H adatom layer on the Si-terminated (111) face of C54-type TiSi2, slab cell with a surface area of 1.36 nm² by optB88-vdW//rev-vdW-DF2 (remark: not checked against measurements; the surface itself rearranges) -> integral formation energy per adsorbate at 13.2 nm⁻², referred to gaseous H2 -0.20 eV, integral formation energy per adsorbate at 13.9 nm⁻², referred to gaseous H2 -0.19 eV, integral formation energy per adsorbate at 17.6 nm⁻², referred to gaseous H2 -0.17 eV, integral formation energy per adsorbate at 22.0 nm⁻², referred to gaseous H2 -0.16 eV, integral formation energy per adsorbate at 23.5 nm⁻², referred to gaseous H2 -0.14 eV
an adlayer of atomic N on Si-terminated MnP-type RhSi(011) (axes b < a < c), 1.58 nm² cell by RPBE//rev-vdW-DF2 (remark: not checked against measurements; the surface itself rearranges; at best metastable in rev-vdW-DF2; lies above a mixture of thinner and denser layers in rev-vdW-DF2; the program warned about an electronic state) -> integral formation energy per adsorbate at 13.3 nm⁻², referred to gaseous N2 1.15 eV
Cp overlayer on the (111) face of rhodium, slab cell with a surface area of 1.57 nm² by optB88-vdW//rev-vdW-DF2 (remark: not checked against measurements) -> adlayer formation energy per adsorbate at 0.6/nm², with gaseous CH4 and H2 as reference states 3.63 eV, adlayer formation energy per adsorbate at 1.3/nm², with gaseous CH4 and H2 as reference states 3.70 eV, adlayer formation energy per adsorbate at 1.9/nm², with gaseous CH4 and H2 as reference states 3.75 eV, adlayer formation energy per adsorbate at 2.5/nm², with gaseous CH4 and H2 as reference states 3.81 eV, adlayer formation energy per adsorbate at 3.2/nm², with gaseous CH4 and H2 as reference states 4.28 eV
an adlayer of atomic Si on Al-terminated θ-CuAl2(001), 1.46 nm² cell by rev-vdW-DF2 (remark: not checked against measurements) -> adlayer formation energy per adsorbate at 0.7/nm², with gaseous SiH4 and H2 as reference states -0.45 eV, adlayer formation energy per adsorbate at 2.7/nm², with gaseous SiH4 and H2 as reference states -0.36 eV, adlayer formation energy per adsorbate at 5.5/nm², with gaseous SiH4 and H2 as reference states -0.20 eV, adlayer formation energy per adsorbate at 8.2/nm², with gaseous SiH4 and H2 as reference states -0.07 eV, adlayer formation energy per adsorbate at 13.7/nm², with gaseous SiH4 and H2 as reference states 0.02 eV, adlayer formation energy per adsorbate at 19.2/nm², with gaseous SiH4 and H2 as reference states 0.15 eV
an adlayer of CHC on Ru(0001), 1.02 nm² cell by rev-vdW-DF2 (remark: at best metastable in rev-vdW-DF2; a forced packing, past saturation) -> adlayer formation energy per adsorbate at 10.8/nm², with gaseous CH4 and H2 as reference states 3.44 eV
adlayer of dmap on Cu(111), 0.9 nm² cell, dmap: 1-dimethylamino-2-propoxide by optB88-vdW//rev-vdW-DF2 (remark: not checked against measurements) -> average formation energy per adsorbate at a coverage of 1.1 nm⁻², relative to gas-phase CH4, H2O, NH3 and H2 3.44 eV, average formation energy per adsorbate at a coverage of 2.2 nm⁻², relative to gas-phase CH4, H2O, NH3 and H2 3.65 eV, average formation energy per adsorbate at a coverage of 3.3 nm⁻², relative to gas-phase CH4, H2O, NH3 and H2 3.84 eV, average formation energy per adsorbate at a coverage of 4.4 nm⁻², relative to gas-phase CH4, H2O, NH3 and H2 4.07 eV
W adatom layer on the Si-terminated (112) face of tetragonal-phase WSi2, slab cell with a surface area of 1.24 nm² by rev-vdW-DF2 (remark: not checked against measurements; the surface itself rearranges; at best metastable in rev-vdW-DF2; lies above a mixture of thinner and denser layers in rev-vdW-DF2; may be far too high, as forms that rebuild the surface were set aside) -> mean energy of formation per adsorbate from W(s) at 8.0 per nm² 1.02 eV, mean energy of formation per adsorbate from W(s) at 12.9 per nm² 1.02 eV, mean energy of formation per adsorbate from W(s) at 14.5 per nm² 1.00 eV
Al(CH3) adsorbed on Mo(111), slab cell with a surface area of 1.2 nm² by optB88-vdW//rev-vdW-DF2 (remark: not checked against measurements) -> adsorbate formation energy averaged over the layer, 0.8 nm⁻², with chemical potentials set by Al(s), CH4(g) and H2(g) -1.15 eV, adsorbate formation energy averaged over the layer, 2.5 nm⁻², with chemical potentials set by Al(s), CH4(g) and H2(g) -1.24 eV, adsorbate formation energy averaged over the layer, 4.2 nm⁻², with chemical potentials set by Al(s), CH4(g) and H2(g) -1.23 eV, adsorbate formation energy averaged over the layer, 5.8 nm⁻², with chemical potentials set by Al(s), CH4(g) and H2(g) -1.14 eV, adsorbate formation energy averaged over the layer, 6.7 nm⁻², with chemical potentials set by Al(s), CH4(g) and H2(g) -1.12 eV, adsorbate formation energy averaged over the layer, 8.3 nm⁻², with chemical potentials set by Al(s), CH4(g) and H2(g) -0.93 eV
an adlayer of Cp on Si-terminated TiSi(210) (axes b < c < a), 0.97 nm² cell by rev-vdW-DF2 (remark: not checked against measurements) -> adlayer formation energy per adsorbate at 1.0/nm², with gaseous CH4 and H2 as reference states 4.60 eV
adsorbed SiH layer on the Si-terminated (210) surface of HfSi (lattice constants b < c < a), slab cell with a surface area of 1.07 nm² by rev-vdW-DF2 (remark: not checked against measurements; lies above a mixture of thinner and denser layers in rev-vdW-DF2) -> adlayer formation energy per adsorbate at 5.6/nm², with gaseous SiH4 and H2 as reference states -0.43 eV
adlayer of PtCp on Si-terminated PtSi(011) (axes b < a < c), slab cell with a surface area of 1.58 nm² by optB88-vdW//rev-vdW-DF2 (remark: not checked against measurements; the surface itself rearranges) -> adsorbate formation energy averaged over the layer, 3.8 nm⁻², with chemical potentials set by Pt(s), CH4(g) and H2(g) 5.17 eV, adsorbate formation energy averaged over the layer, 4.4 nm⁻², with chemical potentials set by Pt(s), CH4(g) and H2(g) 5.33 eV
adlayer of CoCp on Co(0001), slab cell with a surface area of 1.33 nm² by optB88-vdW//rev-vdW-DF2 (remark: not checked against measurements; at best metastable in rev-vdW-DF2) -> adsorbate formation energy averaged over the layer, 3.8 nm⁻², with chemical potentials set by Co(s), CH4(g) and H2(g) 5.44 eV
adlayer of dmap on Si-terminated NiSi2(111), 1.54 nm² cell, dmap: 1-dimethylamino-2-propoxide by optB88-vdW//rev-vdW-DF2 (remark: not checked against measurements; the surface itself rearranges; a forced packing, past saturation) -> average formation energy per adsorbate at a coverage of 5.2 nm⁻², relative to gas-phase CH4, H2O, NH3 and H2 4.01 eV, average formation energy per adsorbate at a coverage of 5.9 nm⁻², relative to gas-phase CH4, H2O, NH3 and H2 4.90 eV
atomic hydrogen adsorbed as a layer on Ni(111), slab cell with a surface area of 0.85 nm² by optB88-vdW//rev-vdW-DF2 (remark: not checked against measurements) -> integral formation energy per adsorbate at 1.2 nm⁻², referred to gaseous H2 -0.49 eV, integral formation energy per adsorbate at 4.7 nm⁻², referred to gaseous H2 -0.51 eV, integral formation energy per adsorbate at 7.1 nm⁻², referred to gaseous H2 -0.51 eV, integral formation energy per adsorbate at 9.4 nm⁻², referred to gaseous H2 -0.51 eV, integral formation energy per adsorbate at 11.8 nm⁻², referred to gaseous H2 -0.50 eV, integral formation energy per adsorbate at 14.2 nm⁻², referred to gaseous H2 -0.49 eV
OH/t-MoSi2(112), Si-terminated surface, slab cell with a surface area of 1.24 nm² by rev-vdW-DF2 (remark: not checked against measurements; the surface itself rearranges) -> adlayer formation energy per adsorbate at 6.5/nm², with gaseous H2O and H2 as reference states -1.19 eV, adlayer formation energy per adsorbate at 9.7/nm², with gaseous H2O and H2 as reference states -1.08 eV, adlayer formation energy per adsorbate at 11.3/nm², with gaseous H2O and H2 as reference states -1.04 eV, adlayer formation energy per adsorbate at 12.9/nm², with gaseous H2O and H2 as reference states -1.02 eV
an adlayer of CH3O on Co/Si-terminated CoSi(100), 1.17 nm² cell by RPBE//rev-vdW-DF2 (remark: not checked against measurements; the surface itself rearranges) -> ΔEf per adsorbate at θ = 6.8 nm⁻² (ref. CH4(g), H2O(g), H2(g)) 1.15 eV